Calculations on an O vacancy near the a-Al2O3/SnO(001) interface (a-Al2O3 side, 6.1 Å from interface 2, site with 3 Al nearest neighbors) with r2SCAN+rVV10 (remark: one site in one model; one charge is only metastable; not converged with the cell's size; the same calculation in HSE06 missed its lab check) yield an E(+1/0) − EV, with EV of SnO of -0.11 eV.